Computed values

- SiC (P63mc), substitutional Ge on the Si site at a pure-edge threading dislocation (b = a), 4H form, slip vector 1/3⟨11-20⟩ on (1-100), line sense along [0001], best core structure found by energy, defect repeat distance along the line 10.1 Å: DFT (r2SCAN) distance from Ge to its nearest atom (at the core, charge 0) 1.96 Å, Löwdin charge of Ge (at the core, charge 0) 0.70 e, distance of its best site from the core's centre (charge 0) 0.9 Å, excess Voronoi volume of its best site in the clean core (charge 0) 36.3 %